Simulation summary

With r2SCAN with HSE06 band edges, we obtain for a substitutional silicon impurity at the oxygen site in monoclinic hafnium oxide in #14 (on the 4e site with 3 Hf + 1 O neighbours at a mean 2.19 Å) (remark: an unsure finite-size correction; the host's gap may be too narrow) a charge-state transition level (6+/4+) referenced to the VBM of 2.51 eV, a charge-state transition level (6+/4+) under the CBM of 3.17 eV, a charge-state transition level (4+/2+) referenced to the VBM of 3.24 eV and a charge-state transition level (4+/2+) under the CBM of 2.44 eV.
Calculations on a substitutional bromine impurity at the carbon site in 3C-silicon carbide with HSE06 + a hydrogenic model with r2SCAN's band mass yield a charge-state transition level (+/0) referenced to the VBM of 2.19 eV and a donor ionization energy (+/0) of 0.04 eV.
With r2SCAN+rVV10, we obtain for an adatom of Y on free-standing monolayer 1T-SnS2 (remark: such values missed their lab check) a charge-state transition level (2+/+) referenced to the VBM of -0.09 eV, a charge-state transition level (2+/+) under the CBM of 2.04 eV and an ε(+2/+1) − E_vac of -7.20 eV.
With r2SCAN with HSE06 band edges, we obtain for a palladium interstitial in w-aluminum nitride (remark: a lower state may be missing; less sure for a partly filled d or f shell; an unsure finite-size correction; the host's gap may be too narrow) a charge-state transition level (3+/2+) referenced to the VBM of 0.46 eV, a charge-state transition level (3+/2+) under the CBM of 5.13 eV, a charge-state transition level (2+/+) referenced to the VBM of 1.50 eV and a charge-state transition level (2+/+) under the CBM of 4.10 eV.
With r2SCAN+rVV10 with HSE06 band edges, we obtain for a manganese interstitial in 2H-molybdenum disulfide in #194 (remark: a lower state may be missing; less sure for a partly filled d or f shell; a charge may not be stable) a charge-state transition level (2+/+) referenced to the VBM of 1.20 eV, a charge-state transition level (2+/+) under the CBM of 0.28 eV, a charge-state transition level (+/0) referenced to the VBM of 1.32 eV and a donor ionization energy (+/0) of 0.15 eV.
Calculations on a substitutional silver impurity at the silicon site in α-silicon nitride (on the 6c site with 4 N neighbours at a mean 1.74 Å) with r2SCAN with HSE06 band edges (remark: less sure for a partly filled d or f shell; the host's gap may be too narrow) yield a charge-state transition level (+/0) referenced to the VBM of 0.73 eV, a donor ionization energy (+/0) of 5.40 eV, an acceptor ionization energy (0/-) of 1.65 eV, a charge-state transition level (0/-) under the CBM of 4.48 eV, a charge-state transition level (-/2-) referenced to the VBM of 2.48 eV and a charge-state transition level (-/2-) under the CBM of 3.65 eV.
With rev-vdW-DF2, we obtain for Br_Se point defect in suspended monolayer 2H-MoSe₂ (remark: such values missed their lab check) a charge-state transition level (+/0) referenced to the VBM of 0.99 eV, a donor ionization energy (+/0) of 0.50 eV, an ε(+1/0) − E_vac of -4.54 eV, an acceptor ionization energy (0/-) of 1.70 eV, a charge-state transition level (0/-) under the CBM of -0.20 eV and an ε(0/-1) − E_vac of -3.84 eV.
With r2SCAN+rVV10+SOC, we obtain for Ag_W point defect in suspended monolayer 2H-WSe₂ (remark: such values missed their lab check) a charge-state transition level (+/0) referenced to the VBM of -0.04 eV, a donor ionization energy (+/0) of 1.45 eV, an ε(+1/0) − E_vac of -5.13 eV, an acceptor ionization energy (0/-) of 0.80 eV, a charge-state transition level (0/-) under the CBM of 0.61 eV and an ε(0/-1) − E_vac of -4.29 eV.
With r2SCAN, we obtain for amorphous InGaZnO₄ containing an O_i defect (at a site where it rests at charge 0 as a peroxide ion, with O bonded to Zn at 1.97 Å, Zn at 2.02 Å, In at 2.52 Å, and O bonded to Ga at 1.92 Å, In at 2.23 Å) (remark: a learned potential made the glass; not checked against measurements, and a related check on crystals missed; one site in one model) a charge-state transition level (0/2-) referenced to the VBM of 0.71 eV.
Calculations on Mg_W point defect in suspended monolayer 2H-WS₂ with r2SCAN+rVV10 (remark: such values missed their lab check) yield a charge-state transition level (+/0) referenced to the VBM of 0.02 eV, a donor ionization energy (+/0) of 1.96 eV, an ε(+1/0) − E_vac of -5.94 eV, an acceptor ionization energy (0/-) of 1.02 eV, a charge-state transition level (0/-) under the CBM of 0.95 eV and an ε(0/-1) − E_vac of -4.93 eV.
With HSE06, we obtain for an adatom of F on free-standing monolayer 1T-ZrS2 (remark: the same atoms are lower as another defect; such values missed their lab check) a charge-state transition level (+/-) referenced to the VBM of 0.46 eV, a charge-state transition level (+/-) under the CBM of 1.60 eV and an ε(+1/-1) − E_vac of -6.65 eV.
With r2SCAN, we obtain for a substitutional nitrogen impurity at the oxygen site adjacent to a substitutional lithium impurity at the gallium site in β-gallium oxide (in its lowest form at each charge) (remark: not checked against measurements) a charge-state transition level (3+/2+) referenced to the VBM of 0.92 eV, a pressure coefficient of ε(+3/+2) − EV of -25 meV/GPa and a pressure coefficient of the (+3/+2) transition level relative to the conduction band, as depth below the CBM of 70 meV/GPa.
Calculations on Ti_ad on the Se-terminated surface of free-standing monolayer MoSSe (Janus 2H) with r2SCAN+rVV10 (remark: such values missed their lab check) yield a charge-state transition level (2+/+) referenced to the VBM of -0.11 eV, a charge-state transition level (2+/+) under the CBM of 1.78 eV and an ε(+2/+1) − E_vac of -5.99 eV.
With r2SCAN+rVV10, we obtain for substrate-free 1L h-BN with one adsorbed Ti atom (remark: such values missed their lab check) a charge-state transition level (2+/+) referenced to the VBM of -1.64 eV, an ε(+2/+1) − E_vac of -7.68 eV, a charge-state transition level (+/0) referenced to the VBM of 1.84 eV and an ε(+1/0) − E_vac of -4.21 eV.
Calculations on a substitutional molybdenum impurity at the arsenic site in arsenic triselenide in #12 (on the 4i site with 6 Se neighbours at a mean 2.68 Å) with DD-RSH-CAM (remark: less sure for a partly filled d or f shell; this method missed its lab check) yield a charge-state transition level (+/0) referenced to the VBM of 0.16 eV and a donor ionization energy (+/0) of 0.77 eV.
Calculations on Ga on Si's site next to interstitial C in diamond cubic Si in Fd-3m (net spin 0 μB at charge +1 and 1 μB at charge 0, in a metastable form at charge +1) with r2SCAN (remark: one charge would lose its carrier to a band; this method missed its lab check) yield a charge-state transition level (+/0) referenced to the VBM of -0.20 eV and a donor ionization energy (+/0) of 0.98 eV.